| Compound | Space group | Theory | Result |
|---|---|---|---|
| ScMg6Zn6 | Immm | DFT-r2SCAN | NN Zn–Zn separation 2.63 Å; closest Mg–Zn contact distance 2.75 Å; closest Sc–Mg contact distance 3.15 Å |
| LiYMo3O8 | P3m1 | r2SCAN+U | closest Li–O contact distance 1.75 Å; closest Mo–O contact distance 2.01 Å; closest Y–O contact distance 2.31 Å |
| Cu7Mn11O24 | C2/m | r2SCAN+U | closest Mn–O contact distance 1.91 Å; closest Cu–O contact distance 1.96 Å |
| BaAgCu2F8 | I-4 | r2SCAN+U | closest Cu–F contact distance 1.81 Å; closest Ag–F contact distance 2.29 Å; closest Ba–F contact distance 2.68 Å |
| Sr4CrTa3O12 | Im-3m | r2SCAN+U | closest Ta–O contact distance 1.99 Å; closest Cr–O contact distance 2.00 Å; closest Sr–O contact distance 2.82 Å |
| C16H32CuN14O6 | P-1 | r2SCAN+rVV10 | closest Cu–N contact distance 2.00 Å |
| Hf2IrB2 | P4/mbm | DFT-r2SCAN | NN B–B separation 1.88 Å; closest Ir–B contact distance 2.41 Å; closest Hf–B contact distance 2.53 Å |
| CaBi2F11 | Ibam | DFT-r2SCAN | closest Bi–F contact distance 2.06 Å; closest Ca–F contact distance 2.36 Å |
| TaCoSi | P21/m | DFT-r2SCAN | closest Co–Si contact distance 2.28 Å; closest Ta–Si contact distance 2.54 Å |
| Cd2FeGeO4 | P1 | r2SCAN+U | closest Ge–O contact distance 1.76 Å; closest Fe–O contact distance 2.05 Å; closest Cd–O contact distance 2.29 Å |
| Y8Zr | I4/mmm | DFT-r2SCAN | NN Y–Y separation 3.40 Å; closest Y–Zr contact distance 3.42 Å |
| Sc2Zn3Ga3 | Pmmm | DFT-r2SCAN | NN Zn–Zn separation 2.80 Å; closest Zn–Ga contact distance 2.81 Å; closest Sc–Ga contact distance 2.83 Å |
| Mn6O5F7 | C2 | r2SCAN+U | closest Mn–O contact distance 1.85 Å; closest Mn–F contact distance 1.98 Å |
| Rb3PaNp2S6 | C2/m | r2SCAN+rVV10 | closest Pa–S contact distance 2.77 Å; closest Np–S contact distance 2.83 Å; closest Rb–S contact distance 3.29 Å |
| Ti3Mn8Ga | Cm | DFT-r2SCAN | NN Mn–Mn separation 2.37 Å; closest Ti–Mn contact distance 2.77 Å; closest Mn–Ga contact distance 2.80 Å |
| C9H13Cl2N3O4PtS | P-1 | r2SCAN+rVV10 | closest O–S contact distance 1.48 Å; closest N–Pt contact distance 2.01 Å; closest Pt–Cl contact distance 2.32 Å |
| FeCoB2 | P21/m | DFT-r2SCAN | NN B–B separation 1.78 Å; closest Co–B contact distance 2.10 Å; closest Fe–B contact distance 2.10 Å |
| LiSrPuBr6 | P-31c | r2SCAN+U | closest Li–Br contact distance 2.77 Å; closest Pu–Br contact distance 2.89 Å; closest Sr–Br contact distance 3.07 Å |
| LaRuIn | C2/m | DFT-r2SCAN | NN Ru–Ru separation 2.39 Å; closest Ru–In contact distance 2.84 Å; closest La–Ru contact distance 2.88 Å |
| Gd3ReO7 | Cmcm | DFT-r2SCAN | closest Re–O contact distance 1.95 Å; closest Gd–O contact distance 2.24 Å |
| TaNb6Pt | Pm-3 | DFT-r2SCAN | NN Nb–Nb separation 2.61 Å; closest Nb–Pt contact distance 2.92 Å; closest Ta–Nb contact distance 2.92 Å |
| Li4BiCuO6 | C2 | DFT-r2SCAN | closest Cu–O contact distance 2.00 Å; closest Li–O contact distance 2.02 Å; closest Bi–O contact distance 2.09 Å |
| Sn3P4 | C2/m | DFT-r2SCAN | NN P–P separation 2.13 Å; closest Sn–P contact distance 2.58 Å |
| CsRb2TlCl4 | P2/m | r2SCAN+rVV10 | closest Rb–Cl contact distance 3.22 Å; closest Tl–Cl contact distance 3.27 Å; closest Cs–Cl contact distance 3.37 Å |